{"formula": "lanthanum palladium telluride LaPd₆Te₂", "sg": "I4mm, #107", "xc": "DFT (PBEsol)", "lowest Γ-point phonon frequency excluding acoustic modes (imaginary reported as negative) [cm^-1]": 44.77}
{"formula": "Bi1 Sb3 Te6", "sg": "P2₁/m, #11", "xc": "PET-MAD-S 1.6 (machine-learned potential)", "lowest Γ-point phonon frequency excluding acoustic modes (imaginary reported as negative) [cm^-1]": 21.54}
{"formula": "V₂FePt₃ intermetallic", "sg": "Cmmm, #65", "xc": "PET-OMat-S (machine-learned potential)", "remark": "not the ground state", "lowest Γ-point phonon frequency excluding acoustic modes (imaginary reported as negative) [cm^-1]": 77.91}
{"formula": "Ta₃Mo₂Rh intermetallic", "sg": "Cmmm, #65", "xc": "PET-OMAD-S (machine-learned potential)", "lowest Γ-point phonon frequency excluding acoustic modes (imaginary reported as negative) [cm^-1]": 101.6}
{"formula": "Cd4HgSe5", "sg": "R3m", "xc": "MACE-MPA-0+D3(BJ) (machine-learned potential)", "lowest Γ-point phonon frequency excluding acoustic modes (imaginary reported as negative) [cm^-1]": 16.85}
{"formula": "AgSnCl3", "sg": "R-3", "xc": "DFT (PBEsol)", "lowest Γ-point phonon frequency excluding acoustic modes (imaginary reported as negative) [cm^-1]": 36.84}
{"formula": "LaPt₄Zn₂Al intermetallic", "sg": "R3̄m, #166", "xc": "DFT (PBEsol)", "lowest Γ-point phonon frequency excluding acoustic modes (imaginary reported as negative) [cm^-1]": 57.27}
{"formula": "calcium gold arsenide CaAuAs", "sg": "P6̄m2, #187", "xc": "DFT (PBEsol)", "lowest Γ-point phonon frequency excluding acoustic modes (imaginary reported as negative) [cm^-1]": 17.77}
{"formula": "titanium indium sulfide Ti₃InS₆", "sg": "R3̄, #148", "xc": "MACE-MPA-0 (machine-learned potential)", "lowest Γ-point phonon frequency excluding acoustic modes (imaginary reported as negative) [cm^-1]": 55.92}
{"formula": "Br1 I1 O2 Y2", "sg": "P4mm, #99", "xc": "rVV10", "lowest Γ-point phonon frequency excluding acoustic modes (imaginary reported as negative) [cm^-1]": 60.89}
{"formula": "Fe₄Co₃PtNi₂ intermetallic", "sg": "P4mm, #99", "xc": "MACE-MPA-0 (machine-learned potential)", "lowest Γ-point phonon frequency excluding acoustic modes (imaginary reported as negative) [cm^-1]": 70.86}
{"formula": "Pt6AuCu5", "sg": "Immm", "xc": "MACE-MPA-0 (machine-learned potential)", "lowest Γ-point phonon frequency excluding acoustic modes (imaginary reported as negative) [cm^-1]": 56.05}
{"formula": "Bi1 Br1 Sr4 Te2", "sg": "I4/mmm, #139", "xc": "MACE-MPA-0+D3(BJ) (machine-learned potential)", "lowest Γ-point phonon frequency excluding acoustic modes (imaginary reported as negative) [cm^-1]": 54.29}
{"formula": "Ta₈V intermetallic", "sg": "I4/mmm, #139", "xc": "PET-OMat-S (machine-learned potential)", "lowest Γ-point phonon frequency excluding acoustic modes (imaginary reported as negative) [cm^-1]": 71.61}
{"formula": "Ag1 Bi1 F2 S1", "sg": "Cmcm, #63", "xc": "DFT (PBEsol)", "lowest Γ-point phonon frequency excluding acoustic modes (imaginary reported as negative) [cm^-1]": 33.55}
{"formula": "Hf4CoBi2", "sg": "I4/mcm", "xc": "PET-OMat-S (machine-learned potential)", "lowest Γ-point phonon frequency excluding acoustic modes (imaginary reported as negative) [cm^-1]": 49.90}